First-principles data

F₆NiSn (R3̄), 10 GPa | MACE-MPA-0 (machine-learned potential) | lowest optical phonon at the zone centre (negative if imaginary): 157.5 cm⁻¹
AuPtRuV (Pmmm) | r2SCAN (remark: doubtful) | lowest optical phonon at the zone centre (negative if imaginary): 92.62 cm⁻¹
SrNi2In2 (I4/mmm) | PET-OMat-S (machine-learned potential) | lowest optical phonon at the zone centre (negative if imaginary): 96.04 cm⁻¹
InS₂Y (R3̄m) | WC | lowest optical phonon at the zone centre (negative if imaginary): 58.06 cm⁻¹
ClSbSe (C2/m) | r2SCAN+D3(BJ) | lowest optical phonon at the zone centre (negative if imaginary): 23.49 cm⁻¹
AuBa (R3̄m) | PBEsol (remark: doubtful) | lowest optical phonon at the zone centre (negative if imaginary): 46.81 cm⁻¹
Al₃Hf₂MnTi (P6mm), uniaxial strain ∥ [112̄0]: -1% | r2SCAN (remark: doubtful) | lowest optical phonon at the zone centre (negative if imaginary): 115.2 cm⁻¹
CHf₂N₂Zr (P3m1), uniaxial strain ∥ [112̄0]: +3% | PBEsol | lowest optical phonon at the zone centre (negative if imaginary): 94.18 cm⁻¹
CuInS₄Si (I4̄), lattice parameters set to CuInSiSe₄ values | PBEsol | lowest optical phonon at the zone centre (negative if imaginary): 77.55 cm⁻¹
BaGaSr₂ (P4mm) | HSE06 | lowest optical phonon at the zone centre (negative if imaginary): 48.11 cm⁻¹
gamma-AlTi (P4/mmm), -3% axial strain along [001] at fixed cross-section | EAM (force field) | lowest optical phonon at the zone centre (negative if imaginary): 308.4 cm⁻¹
L12 Pd₃Ti, (111) biaxial strain, ε∥ = +1.5%, ε⊥ = 0 | SevenNet-l3i5 (machine-learned potential) | lowest optical phonon at the zone centre (negative if imaginary): -48.94 cm⁻¹
HfPtS₃Te (P3m1) | r2SCAN+D3(BJ) | lowest optical phonon at the zone centre (negative if imaginary): 22.86 cm⁻¹
Rh3Sn (Pm-3m) | PBEsol | lowest optical phonon at the zone centre (negative if imaginary): 124.6 cm⁻¹ | electron-phonon coupling constant λ: 0.555 | electrons' mean free path at 300 K: 3.808 nm
γ''-NbNi3 (I4/mmm), +1% uniaxial strain along [001] | r2SCAN | lowest optical phonon at the zone centre (negative if imaginary): 175.7 cm⁻¹
ordered Rb₃AuI₀.₅Br₁.₅ (C2) | PBEsol | lowest optical phonon at the zone centre (negative if imaginary): 30.94 cm⁻¹ | mean electronic relative permittivity: 3.012 | long-wavelength refractive index (mean over directions): 1.736
tetradymite-type Bi₂Se₂Te, 6 GPa | rev-vdW-DF2 | lowest optical phonon at the zone centre (negative if imaginary): 54.48 cm⁻¹ | mean lattice thermal conductivity at 300 K: 4.036 W/(m K) | lattice thermal conductivity across the c axis at 300 K: 3.912 W/(m K) | lattice thermal conductivity along the c axis at 300 K: 4.283 W/(m K) | mean lattice thermal conductivity at 300 K with a single isotope of each element: 4.074 W/(m K); vs expt.: Bi2Se2Te (R-3m): thermal conductivity 1.45 W/(m K) (n-type, conductivity 8.3e4 S/m), thermal conductivity 1.45 W/(m K) (total, n-type)
IrSiTa (F4̄3m) | WC | lowest optical phonon at the zone centre (negative if imaginary): 200.1 cm⁻¹
InSSeY (R3m) | SevenNet-0 (machine-learned potential) | lowest optical phonon at the zone centre (negative if imaginary): 44.38 cm⁻¹
Zn4S3Te (R3m), -4.5% uniaxial strain along [0001] | PET-OMAD-S (machine-learned potential) | lowest optical phonon at the zone centre (negative if imaginary): 34.38 cm⁻¹
ordered In₀.₂Ga₀.₈P₀.₆As₀.₄ (R3m), uniaxial strain ∥ [112̄0]: +1.5% | SevenNet-0+D3(BJ) (machine-learned potential) | lowest optical phonon at the zone centre (negative if imaginary): 38.62 cm⁻¹
4H hexagonal Ag, +2% equibiaxial strain in (0001) | PBEsol | lowest optical phonon at the zone centre (negative if imaginary): 56.64 cm⁻¹
ordered Mg₀.₈Zn₀.₂O (R3̄m) | PBEsol | lowest optical phonon at the zone centre (negative if imaginary): 109.1 cm⁻¹ | mean electronic relative permittivity: 3.570 | long-wavelength refractive index (mean over directions): 1.889 | birefringence (extraordinary less ordinary index): -0.017
NiO₃Si (R3̄) | rigid-ion Morse (force field) | lowest optical phonon at the zone centre (negative if imaginary): 166.8 cm⁻¹
ordered LiMg₀.₅Zn₀.₅As (P4̄m2) | PET-OMat-S (machine-learned potential) | lowest optical phonon at the zone centre (negative if imaginary): 101.9 cm⁻¹
ordered GaP₀.₅As₀.₂₅Sb₀.₂₅ (P3m1), uniaxial strain ∥ [11̄00]: +2% | SG4 | lowest optical phonon at the zone centre (negative if imaginary): 38.92 cm⁻¹
N₅Ta₃W₂ (P6̄m2) | PBEsol | lowest optical phonon at the zone centre (negative if imaginary): 74.41 cm⁻¹ | resistivity from phonons at 300 K (in the basal plane): 89.08 μΩ cm | resistivity from phonons at 300 K (along c): 97.93 μΩ cm | electron-phonon coupling constant λ: 1.789 | electrons' mean free path at 300 K: 2.330 nm
TiPtS2Se2 (P3m1), -2% uniaxial strain along [1-100] | rVV10 | lowest optical phonon at the zone centre (negative if imaginary): 29.75 cm⁻¹
Cu₃Ir (I4/mmm) | PBEsol | lowest optical phonon at the zone centre (negative if imaginary): 144.6 cm⁻¹ | resistivity from phonons at 300 K (in the basal plane): 14.65 μΩ cm | resistivity from phonons at 300 K (along c): 30.04 μΩ cm | electron-phonon coupling constant λ: 0.181 | electrons' mean free path at 300 K: 7.976 nm
Al5P2As2N (R3m) | PBEsol | lowest optical phonon at the zone centre (negative if imaginary): 52.58 cm⁻¹
CrMoV₂ (F4̄3m), +1.5% equibiaxial strain in (001) | PET-OMat-S (machine-learned potential) | lowest optical phonon at the zone centre (negative if imaginary): 221.0 cm⁻¹
As₄Se₅ (P2₁/m), 1.5 GPa | HSE06+D3(BJ) | lowest optical phonon at the zone centre (negative if imaginary): 27.30 cm⁻¹